First-principles data

HfTiMnC (space group No. 107); r2SCAN; density ρ: 8.64 g/cm3; energy relative to the most stable decomposition products: 111 meV per atom; cohesion energy: 6.00 eV per atom; electronic density of states at the Fermi level N(EF): 0.54 per eV per atom
SrRh₂Se₄ (space group No. 59); r2SCAN; density ρ: 5.97 g/cm3; energy relative to the most stable decomposition products: 60 meV per atom; cohesion energy: 4.24 eV per atom
Si₃B₄ (space group No. 12); r2SCAN; volume: 13 Å³ per atom
MgHf2Ta2C2 (space group P3m1); r2SCAN; density ρ: 11.48 g/cm3; energy relative to the most stable decomposition products: 37 meV per atom; cohesion energy: 7.12 eV per atom; electronic density of states at the Fermi level N(EF): 0.27 per eV per atom
Nb₃N₄ (space group No. 227); r2SCAN; computed band-gap energy: 0.0 eV
HfNi2N (space group P4/nmm); r2SCAN; density ρ: 10.89 g/cm3; energy relative to the most stable decomposition products: 462 meV per atom; cohesion energy: 5.63 eV per atom; electronic density of states at the Fermi level N(EF): 0.69 per eV per atom
MgMnSn (space group F-43m); r2SCAN; max. atomic moment: 4.30 μ_B; net magnetization: 0.00 T; FM stabilisation energy against the most favourable competing order: -90 meV per magnetic atom
CuTiTeO₅ (space group No. 2); r2SCAN+rVV10; net spin moment: 0.0 Bohr magnetons per atom
YCuSe₂ (space group No. 156); r2SCAN+rVV10; net spin moment: 0.0 Bohr magnetons per atom
Li3MoO4(OH) (space group P-1), (100) surface; r2SCAN; surface energy: 0.5 J/m²
Na₃CoO(CO₃)₂ (space group No. 2); r2SCAN+U; incompressibility: 38 GPa
LiGa₄GeSb₃ (space group No. 215); r2SCAN+D4; density ρ: 5.41 g/cm3; energy relative to the most stable decomposition products: 0 meV per atom
CuPtSe₂ (space group No. 156); r2SCAN+rVV10; enthalpy of formation: -0.1 eV per atom
Mn₂Ni (space group No. 71); r2SCAN; volume: 13 Å³ per atom
MgBe₃SiB₃P₃O₁₈ (space group No. 188); HSE06; volume: 10 Å³ per atom
Fe₉C (space group No. 186); r2SCAN; enthalpy of formation: 0.2 eV per atom